cesium potassium gold phosphide CsKAuP [P21/m, monoclinic], under an applied pressure of 2 GPa / r2SCAN+D4 (remark: doubtful) / ε(0) 11
Ti-Ga-Al compound TiGa2Al3 [P-4m2, tetragonal] / DFT (PBEsol) / V/N 16 Å³ per atom